We ran r2SCAN on Na3Zn2PdO6 (C2/m) and found that its volume per atom is 10.7 Å³ per atom.
When Mg6PdBi3 (P2_1/m) is calculated with r2SCAN+rVV10, the volume per atom is 25.7 Å³ per atom.
When V2Rh3Pd (Cmmm) is calculated with r2SCAN, the volume per atom is 13.7 Å³ per atom.
When LiTl2GaF6 (Fm-3m) is calculated with r2SCAN, the volume per atom is 13.8 Å³ per atom.
We ran r2SCAN on GdCo4B (P6/mmm) and found that its volume per atom is 12.4 Å³ per atom.
We ran r2SCAN on La2CoNi3Si4 (P-4m2) and found that its volume per atom is 16.3 Å³ per atom.
We ran r2SCAN on Sr2IrSn2 (C2/m) and found that its volume per atom is 28.6 Å³ per atom.
We ran r2SCAN+rVV10 on ZrTe2 (zirconium ditelluride) (P6_3mc) and found that its volume per atom is 31.6 Å³ per atom.
When Ba2PtZn3Sn4 (P-4m2) is calculated with r2SCAN, the volume per atom is 25.3 Å³ per atom.
When RbAsSeO6 (P312) is calculated with r2SCAN, the volume per atom is 14.4 Å³ per atom.
When Na2LiScF6 (P21/c) is calculated with r2SCAN, the volume per atom is 11.6 Å³ per atom.
When La3FeSn3 (C2/m) is calculated with r2SCAN, the volume per atom is 29.1 Å³ per atom.
We ran r2SCAN+U on Cs2KCoF6 (Immm) and found that its volume per atom is 18.2 Å³ per atom.
When Ba2TaNbO6 (Fm-3m) is calculated with r2SCAN, the volume per atom is 13.8 Å³ per atom.
We ran r2SCAN+rVV10 on Cu2GeTe3 (copper germanium telluride) (Cc) and found that its volume per atom is 26.4 Å³ per atom.
We ran r2SCAN on PuRuGaH2 (Cmcm) and found that its volume per atom is 12.5 Å³ per atom.
When Cs3CeAc3Te8 (R-3m) is calculated with r2SCAN+rVV10, the volume per atom is 47.3 Å³ per atom.
We ran r2SCAN+U on BaYCrO4 (Pnma) and found that its volume per atom is 13.5 Å³ per atom.
When Ba3CuU2S9 (Cm) is calculated with r2SCAN+rVV10, the volume per atom is 25.3 Å³ per atom.
When Ba3Pt2In (P21/c) is calculated with r2SCAN, the volume per atom is 34.7 Å³ per atom.
We ran r2SCAN on Sc4IrZnGa2 (R-3m) and found that its volume per atom is 18.0 Å³ per atom.
We ran r2SCAN+rVV10 on NaH2I3 (Cmc2_1) and found that its volume per atom is 30.9 Å³ per atom.
When Li2PoS3 (P21/c) is calculated with r2SCAN, the volume per atom is 20.8 Å³ per atom.
When Mn15CrO32 (C2/m) is calculated with r2SCAN+U, the volume per atom is 11.0 Å³ per atom.